Calculated properties

* Co2CuAg4Al (P4mm, no. 99): MACE-MPA-0 (machine-learned potential) (remark: doubtful: the cell and its end members may not have kept one structure) energy of mixing from Co2Cu5Al and Co2Ag5Al in the Pmm2 structure 45.99 meV/atom